r²SCAN+rVV10 gives a Cl atom (bonded to 3 Rh of the surface) of reacted HCl (split into Cl (on Rh) and H (on Rh)) on clean Rh(111) surface (1.01 nm⁻² coverage) (remark: other products may be lower) a minimum Cl–Rh bond distance to the substrate of 2.41 Å, a longest Cl–Rh bond length to the surface of 2.42 Å and a Δz above the uppermost heavy atom of the adsorbate-free surface of 1.9 Å.